{"compound": "Ba₄Y₂Cu₅PdO₁₄", "space_group": "Pmmm", "method": "r2SCAN+U", "electrons per atom (filled shells, Ba 5p)": 5.9, "band centre from the Fermi level (filled shells, Ba 5p) [eV]": -10.92, "electrons per atom (filled shells, Y 4d)": 1.2, "band centre from the Fermi level (filled shells, Y 4d) [eV]": -3.21, "electrons per atom (filled shells, Cu 3d)": 9.2, "band centre from the Fermi level (filled shells, Cu 3d) [eV]": -3.78}
{"compound": "intermetallic PuRh₃", "space_group": "Pm3̄m", "method": "r2SCAN", "electrons per atom (filled shells, Pu 6d)": 2.8, "band centre from the Fermi level (filled shells, Pu 6d) [eV]": -3.15, "electrons per atom (filled shells, Pu 5f)": 5.1, "band centre from the Fermi level (filled shells, Pu 5f) [eV]": -1.45, "electrons per atom (filled shells, Rh 4d)": 8.2, "band centre from the Fermi level (filled shells, Rh 4d) [eV]": -2.60}
{"compound": "Sr2CaPd6Pt3", "space_group": "R-3m", "method": "r2SCAN", "electrons per atom (filled shells, Pd 4d)": 9.4, "band centre from the Fermi level (filled shells, Pd 4d) [eV]": -2.74, "electrons per atom (filled shells, Pt 5d)": 9.2, "band centre from the Fermi level (filled shells, Pt 5d) [eV]": -2.64}
{"compound": "Ba₃CdGe₂O₈", "space_group": "P3̄m1", "method": "r2SCAN", "electrons per atom (filled shells, Ba 5p)": 5.9, "band centre from the valence band top (filled shells, Ba 5p) [eV]": -10.41, "electrons per atom (filled shells, Cd 4d)": 10, "band centre from the valence band top (filled shells, Cd 4d) [eV]": -6.14, "electrons per atom (filled shells, Ge 4s)": 0.5, "band centre from the valence band top (filled shells, Ge 4s) [eV]": -6.14}
{"compound": "yttrium copper silicide Y₃Cu₂Si₃", "space_group": "Cmcm", "method": "r2SCAN", "electrons per atom (filled shells, Y 4d)": 2.1, "band centre from the Fermi level (filled shells, Y 4d) [eV]": -2.41, "electrons per atom (filled shells, Cu 3d)": 9.7, "band centre from the Fermi level (filled shells, Cu 3d) [eV]": -3.78, "electrons per atom (filled shells, Si 3p)": 3.3, "band centre from the Fermi level (filled shells, Si 3p) [eV]": -2.82}
{"compound": "francium silver zirconium telluride Fr₂Ag₂ZrTe₄", "space_group": "C222", "method": "r2SCAN+rVV10", "electrons per atom (filled shells, Te 5p)": 4.8, "band centre from the valence band top (filled shells, Te 5p) [eV]": -1.86}
{"compound": "intermetallic ScRhIrZn", "space_group": "F4̄3m", "method": "r2SCAN", "electrons per atom (filled shells, Zn 3d)": 10, "band centre from the Fermi level (filled shells, Zn 3d) [eV]": -6.71}
{"compound": "lanthanum zinc aluminum germanide La₃ZnAl₃Ge₂", "space_group": "P6̄2m", "method": "r2SCAN", "electrons per atom (filled shells, Al 3p)": 2.1, "band centre from the Fermi level (filled shells, Al 3p) [eV]": -2.85, "electrons per atom (filled shells, Ge 4s)": 1.3, "band centre from the Fermi level (filled shells, Ge 4s) [eV]": -8.29, "electrons per atom (filled shells, Ge 4p)": 2.8, "band centre from the Fermi level (filled shells, Ge 4p) [eV]": -2.22}